{"compound": "Fm-3m NbC(100) on R-3m B6P(10-11)", "method": "r2SCAN+rVV10 with HSE06 band edges", "remark": "this method failed a lab check: a barrier's change between two metals on one substrate", "n-type SBH [eV]": 1.57, "p-type SBH [eV]": 1.64}
{"compound": "MoPt2Si3 on top of Ge (100)", "method": "r2SCAN with HSE06 band edges", "remark": "this method failed its lab check", "n-type SBH [eV]": 0.63, "p-type SBH [eV]": 0.02}
{"compound": "OsO2 on top of diamond (100)", "method": "r2SCAN with HSE06 band edges", "remark": "this method failed its lab check", "n-type SBH [eV]": 3.86, "p-type SBH [eV]": 1.44}
{"compound": "a-Al0.6Y0.4O1.5/3C-SiC", "method": "r2SCAN with hybrid band edges", "remark": "a learned potential made the glass; this method failed its lab check", "electron barrier height [eV]": 2.871, "hole barrier height [eV]": 1.544}
{"compound": "WB2 on top of InAlP2 (110)", "method": "r2SCAN with HSE06 band edges", "remark": "this method failed its lab check", "n-type SBH [eV]": 0.92, "p-type SBH [eV]": 1.31}
{"compound": "P-3m1 Ag2F(01-11) on Fm-3m HfO2(111)", "method": "r2SCAN+rVV10 with HSE06 band edges", "remark": "this method failed a lab check: a barrier's change between two metals on one substrate", "n-type SBH [eV]": 2.74, "p-type SBH [eV]": 2.69}
{"compound": "ScP on top of Si (100)", "method": "r2SCAN with HSE06 band edges", "remark": "this method failed its lab check", "n-type SBH [eV]": 0.29, "p-type SBH [eV]": 0.83}
{"compound": "TiN (001) on a sinoite-structured Si2N2O (010) substrate", "method": "r2SCAN+rVV10 with HSE06 band edges", "n-type SBH [eV]": 3.84}
{"compound": "monolayer InSe on TiSe2", "method": "r2SCAN+rVV10 with HSE06 band edges", "remark": "this method failed a lab check: a barrier's change between two contacts, against spectra", "n-type SBH [eV]": 1.317, "p-type SBH [eV]": 1.095}
{"compound": "VRh3 on top of diamond (100)", "method": "r2SCAN with HSE06 band edges", "remark": "this method failed its lab check", "n-type SBH [eV]": 4.20, "p-type SBH [eV]": 1.10}
{"compound": "OsB2 on top of GaN (10-10)", "method": "r2SCAN with HSE06 band edges", "remark": "this method failed its lab check", "n-type SBH [eV]": 0.58, "p-type SBH [eV]": 2.57}
{"compound": "cubic Cs (110)/orthorhombic AgCd2GaS4 (010) contact", "method": "r2SCAN+rVV10 with HSE06 band edges", "remark": "this method failed a lab check: a barrier's change between two metals on one substrate", "n-type SBH [eV]": -0.35, "p-type SBH [eV]": 2.57}